When CdAg2GeSe4 (space group I-4, No. 82) is calculated with DFT-r2SCAN, the computed VBM–CBM gap is 0.5 eV.
We ran self-consistent phonons (a learned potential corrected by r2SCAN, on DFT's structure as the potential relaxed it when warm) on double perovskite RuNdSr2O6 (temperature: 1000) and found that its lowest static phonon frequency in the supercell at 1000 K (SCPH, r2SCAN-corrected potential) is 44 cm-1, its static frequency of the softest cell-doubling mode at 1000 K (SCPH, r2SCAN-corrected potential) is 44 cm-1, its static frequency of the lowest-lying zone-centre optic mode at 1000 K by SCPH with an interatomic potential corrected to the r2SCAN level is 62 cm-1, its static frequency of the softest zone-centre optic mode, when that mode is polar, from SCPH at 1000 K using an r²SCAN-corrected interatomic potential is 62 cm-1, its lattice anharmonicity σ for thermal plus zero-point displacements at 1000 K by SCPH with an r2SCAN-corrected machine-learning force field is 0.38 and its SCPH atomic volume at 1000 K using an r2SCAN-corrected potential is 14.84 Å³/atom.
When Ga2FeMn (space group Pmmm, No. 47) (double counting: fixed, bands: pbesol, kelvin: 600) is calculated with PBEsol+DMFT at 600 K with a fixed double counting, paramagnetic, the paramagnetic DMFT band gap is 0.0 eV, the maximum single-axis long-lived local moment of the paramagnetic phase from DMFT is 2.97 μ_B and the maximum DMFT instantaneous local moment √⟨m_z²⟩ is 3.25 μ_B.
We ran DFT-HSE06 on Fe2BaH6 (space group P6/mmm, No. 191) and found that its computed VBM–CBM gap is 0.0 eV.
We ran r2SCAN+rVV10 on Ti5Te4 (space group I4/m, No. 87) and found that its formation energy per atom is -0.8 eV per atom.
We ran DFT-HSE06 on BiAsTeSe2 (space group R3m) and found that its formation energy per atom is -0.2 eV per atom.
We ran DFT-r2SCAN on Mn3Ti2Si (space group P63/mmc, No. 194) (remark: the magnetic order is undecided) and found that its net spin moment is 0.2 Bohr magnetons per atom.
We ran DFT-r2SCAN on Ba6N3Br2F (space group C2/m, No. 12) and found that its formation energy per atom is -1.6 eV per atom.
We ran r2SCAN+U on MoY3O6 (space group R-3, No. 148) and found that its volume per atom is 14 Å³/atom.
When the (130) surface of SnLa3Si (space group Cmmm, No. 65) is calculated with DFT-r2SCAN, the surface formation energy is 0.9 J/m2.
We ran r2SCAN+rVV10 on CaGeTe2 (space group Pm, No. 6) and found that its calculated density is 5.01 g cm⁻³, its E_compound − E_competing phases is 47 meV atom⁻¹ and its atomisation energy per atom is 3.77 eV per atom.
We ran DFT-r2SCAN on Ir2Co13 (space group P-1, No. 2) and found that its calculated density is 11.10 g cm⁻³, its E_compound − E_competing phases is 21 meV atom⁻¹, its atomisation energy per atom is 5.03 eV per atom and its DOS at E_F is 0.71 per eV per atom.
We ran r2SCAN+U on the (010) surface of SnMnF4 (space group Cmc21, No. 36) and found that its surface formation energy is 0.3 J/m2.
When Sc4Se3S (space group Cmmm) is calculated with DFT-r2SCAN, the calculated density is 4.72 g cm⁻³, the E_compound − E_competing phases is 36 meV atom⁻¹ and the DOS at E_F is 0.50 per eV per atom.
When LaSrTe2 (space group R-3m, No. 166) is calculated with DFT-r2SCAN, the shear elastic modulus is 25 GPa and the Young modulus is 63 GPa.
We ran DFT-r2SCAN on Cd3Mg2TeS4 (space group Cm, No. 8) and found that its bulk modulus B_0 is 54 GPa.
We ran a photovoltaic cell's simulation (drift-diffusion, with HSE06's gap and AMSET on r2SCAN's bands) on Sr2CdAs2 (space group Cmc21) and found that its PCE under a 405 nm laser is 28.3 %, its FF under 405 nm laser irradiation is 84 %, its J_sc/P_in (405 nm laser) is 327 mA/W and its open-circuit voltage (V_OC) at a laser wavelength of 405 nm is 1.04 V.
When Gd3SbO3 (space group C2/m, No. 12) is calculated with DFT-r2SCAN, the highest magnetic moment on any atom is 6.86 μ_B, the volume magnetization μ_0M is 0.00 T and the energy change from FM to the most stable non-FM ordering is -9 meV per magnetic atom.
When SnBaTeO6 (space group P312, No. 149) is calculated with DFT-r2SCAN, the shear elastic modulus is 41 GPa and the Young modulus is 108 GPa.
We ran DFT-HSE06 on CaCr3O13P3 (space group P21/m, No. 11) and found that its formation energy per atom is -2.5 eV per atom.
When chalcopyrite MgSnAs2 (space group I-42d) is calculated with r2SCAN+rVV10, the formation energy per atom is -0.4 eV per atom.
When Co7Mn (space group Im-3m, No. 229) is calculated with DFT-r2SCAN, the calculated density is 8.60 g cm⁻³, the E_compound − E_competing phases is -12 meV atom⁻¹, the atomisation energy per atom is 4.61 eV per atom and the DOS at E_F is 0.72 per eV per atom.
When the (20-21) surface of MgZn2-type Tc2Sc is calculated with DFT-r2SCAN, the surface formation energy is 2.5 J/m2.
When Ca7Sr6H26 (space group C2/m, No. 12) is calculated with derived from the RPA on formation and cohesion (on r2SCAN's orbitals), the ΔE_f per H atom (RPA) is -0.77 eV.